Calculated properties

cubic GaAs, substitutional tungsten on the gallium site (W_{Ga}), charge 0, spin 1/2, about D2d symmetry, nucleus: W with 4 As at 2.45 Å, part of the defect and with the most spin; PBEsol on HSE06 geometries (remark: transition-metal guests' couplings missed their lab check; the ground state is unsure; much of the isotropic part may be the PAW potential's error; the PAW potential made test molecules' isotropic parts too large; the orbital term is left out, and may be large; the isotropic part lacks core polarization); ¹⁸³W isotropic hyperfine coupling constant -24.9 MHz
m-HfO₂, hafnium vacancy neighboring substitutional tungsten on the hafnium site (V_{Hf}–W_{Hf}), charge -3, spin 1/2, about C1 symmetry, nucleus: W with 7 O at 1.81 to 2.31 Å, part of the defect and with the most spin; PBEsol on HSE06 geometries (remark: transition-metal guests' couplings missed their lab check; much of the isotropic part may be the PAW potential's error; the PAW potential made test molecules' isotropic parts too large; the orbital term is left out, and may be large; the isotropic part lacks core polarization); ¹⁸³W isotropic hyperfine coupling constant -114 MHz